Simulation summary

formula	symmetry	system	theory	bond angle Ge-H-Al [degrees]
α-Al$_2$O$_3$	#167	defect pair of germanium at the aluminum position and hydrogen in an interstitial position, charge -1, C3 symmetry, atom: the defect's H, with 1 Ge and 1 Al as neighbours	DFT-r2SCAN	180